Computed values

LuNiCu4 [F-43m]; PBEsol, quasi-harmonic to first order; α<sub>L</sub> (directional mean, 300 K, PBEsol): 16.4 ppm/K; average linear thermal expansion coefficient from 300 to 1000 K calculated with PBEsol: 17.1 ppm/K; Grüneisen γ (PBEsol, 300 K): 2.25; PBEsol temperature derivative of pressure at constant volume at 300 K: 6.78 MPa/K
ThCr2B6 [Immm]; PBEsol, quasi-harmonic to first order; α<sub>L</sub> (directional mean, 300 K, PBEsol): 5.4 ppm/K; average linear thermal expansion coefficient from 300 to 1000 K calculated with PBEsol: 7.4 ppm/K; Grüneisen γ (PBEsol, 300 K): 1.42; PBEsol temperature derivative of pressure at constant volume at 300 K: 4.09 MPa/K
Hf1 Mg1 N2 [R-3m, rhombohedral]; PBEsol, quasi-harmonic to first order; α<sub>L</sub> (directional mean, 300 K, PBEsol): 9.0 ppm/K; average linear thermal expansion coefficient from 300 to 1000 K calculated with PBEsol: 10.5 ppm/K; Grüneisen γ (PBEsol, 300 K): 1.78
Ga3 Nb1 [I4/mmm, tetragonal]; PBEsol, quasi-harmonic to first order; α<sub>L</sub> (directional mean, 300 K, PBEsol): 11.3 ppm/K; average linear thermal expansion coefficient from 300 to 1000 K calculated with PBEsol: 11.8 ppm/K; Grüneisen γ (PBEsol, 300 K): 1.80; PBEsol temperature derivative of pressure at constant volume at 300 K: 4.56 MPa/K
erbium orthophosphate [Cmcm, orthorhombic]; PBEsol, quasi-harmonic to first order; α<sub>L</sub> (directional mean, 300 K, PBEsol): 7.4 ppm/K; average linear thermal expansion coefficient from 300 to 1000 K calculated with PBEsol: 8.6 ppm/K; Grüneisen γ (PBEsol, 300 K): 1.16; coefficient of linear thermal expansion parallel to the a axis at 300 K calculated with PBEsol: 7.9 ppm/K; CTE along b at 300 K (PBEsol): 12.7 ppm/K; α<sub>c</sub> (300 K, PBEsol): 1.7 ppm/K; vs lab value: ErPO4 (zircon, I41/amd): linear thermal expansion coefficient 6 10⁻⁶/K (293 to 1273 K, dilatometer)
Ni4 Pb1 Sc2 Sn1 [P4/mmm, tetragonal]; PBEsol, quasi-harmonic to first order; α<sub>L</sub> (directional mean, 300 K, PBEsol): 15.5 ppm/K; average linear thermal expansion coefficient from 300 to 1000 K calculated with PBEsol: 16.1 ppm/K; Grüneisen γ (PBEsol, 300 K): 2.33
C4 Hf1 Nb4 Sn1 [R-3m, rhombohedral]; PBEsol, quasi-harmonic to first order; α<sub>L</sub> (directional mean, 300 K, PBEsol): 5.7 ppm/K; average linear thermal expansion coefficient from 300 to 1000 K calculated with PBEsol: 6.6 ppm/K; Grüneisen γ (PBEsol, 300 K): 1.52
C3 Nb1 Zr2 [P-3m1, trigonal]; PBEsol, quasi-harmonic to first order; α<sub>L</sub> (directional mean, 300 K, PBEsol): 5.7 ppm/K; average linear thermal expansion coefficient from 300 to 1000 K calculated with PBEsol: 6.8 ppm/K; Grüneisen γ (PBEsol, 300 K): 1.72; PBEsol temperature derivative of pressure at constant volume at 300 K: 4.44 MPa/K